{"compound": "addition of H₂O to aqueous [Ge(C₃H₃O₄)(OH)₃] with loss of H⁺ to form [Ge(C₃H₂O₄)(OH)₃(H₂O)]⁻", "system": "ligand, in any protonation state: malonate", "method": "PBE0-D3(BJ)/SMD//B3LYP-D4 with no outer waters and a literature proton hydration energy", "remark": "the same calculation in ωB97M-V/SMD missed its lab check; the method's mean absolute error on like measurements is 4.1 log units", "pKa (25 °C)": 5.4}